First-principles data

1. LiMnS2 (Pnnm): r2SCAN electron density-of-states effective mass 5.4 m0, 300 K effective density of conduction-band states NC 3.2e+20 per cm³, energy difference from the first conduction band to the next with the same spin 0.00 eV, hole mass 1.0 m0, effective hole mass for density of states calculations 2.8 m0, effective density of states at the valence band edge at room temperature 1.2e+20 per cm³
2. PbTcI6 (C2/m): r2SCAN+rVV10 electron density-of-states effective mass 6.4 m0, 300 K effective density of conduction-band states NC 4.1e+20 per cm³, energy difference from the first conduction band to the next with the same spin 0.00 eV, hole mass 1.1 m0, effective hole mass for density of states calculations 1.6 m0, effective density of states at the valence band edge at room temperature 5.3e+19 per cm³
3. Sr3GeO (Imma): r2SCAN+rVV10 electron density-of-states effective mass 0.32 m0, 300 K effective density of conduction-band states NC 4.5e+18 per cm³, energy distance from the lowest conduction band to the next 0.00 eV, hole mass 0.19 m0, effective hole mass for density of states calculations 0.23 m0, effective density of states at the valence band edge at room temperature 2.7e+18 per cm³
4. C16H11Cl2NO4 (P-1): r2SCAN+rVV10 electron density-of-states effective mass 7.7 m0, 300 K effective density of conduction-band states NC 5.3e+20 per cm³, energy distance from the lowest conduction band to the next 0.01 eV, hole mass 12 m0, effective hole mass for density of states calculations 10 m0, effective density of states at the valence band edge at room temperature 8.2e+20 per cm³
5. Gd2Zr2O5Se2 (I4/mmm): r2SCAN electron density-of-states effective mass 2.0 m0, 300 K effective density of conduction-band states NC 7.1e+19 per cm³, energy difference from the first conduction band to the next with the same spin 0.02 eV, hole mass 0.72 m0, effective hole mass for density of states calculations 2.1 m0, effective density of states at the valence band edge at room temperature 7.9e+19 per cm³
6. Zn3In2Te6 (R3): r2SCAN+rVV10 electron density-of-states effective mass 0.16 m0, 300 K effective density of conduction-band states NC 1.6e+18 per cm³, energy distance from the lowest conduction band to the next 0.66 eV, hole mass 0.92 m0, effective hole mass for density of states calculations 1.7 m0, effective density of states at the valence band edge at room temperature 5.7e+19 per cm³
7. K3Pr2PmSe6 (C2/m): r2SCAN+rVV10 electron density-of-states effective mass 1.3 m0, 300 K effective density of conduction-band states NC 3.8e+19 per cm³, energy distance from the lowest conduction band to the next 0.36 eV, hole mass 0.75 m0, effective hole mass for density of states calculations 1.4 m0, effective density of states at the valence band edge at room temperature 4.2e+19 per cm³
8. K3Zn2NiF9 (P-3m1): r2SCAN+U electron density-of-states effective mass 12 m0, 300 K effective density of conduction-band states NC 1e+21 per cm³, energy difference from the first conduction band to the next with the same spin 0.00 eV, hole mass 1.2 m0, effective hole mass for density of states calculations 2.6 m0, effective density of states at the valence band edge at room temperature 1.1e+20 per cm³